{"formula": "TaVAl6", "sg": "P4/mmm", "case": "Hf substituting for Ta, 1 in 4", "xc": "WC", "average DOS within approximately ±0.4 eV of the Fermi level [states/eV per atom]": 0.278}
{"formula": "Hf2ZrNbN4", "sg": "Pmm2", "case": "neutral N vacancy (site 4 of 4), 32-atom cell, from the pure elements", "xc": "HSE06", "remark": "doubtful: it includes the strain energy of another functional's geometry", "formation enthalpy [eV]": 3.48}
{"formula": "CsRu2As2", "sg": "I4/mmm, tetragonal", "xc": "PBEsol", "average DOS within approximately ±0.2 eV of the Fermi level [states/eV per atom]": 0.659}
{"formula": "Nb2Rh5Pt5", "sg": "C2/m", "case": "(100) surface, 15.6 Å film", "xc": "HSE06", "computed band gap [eV]": 0.00}